Simulation summary

Crystal, Symmetry, Method, E above hull [meV/atom], E_coh [eV atom⁻¹], Calculated density [g cm⁻³]
NaIn3S5, Pbam, r2SCAN meta-GGA, 3, 3.47, 4.52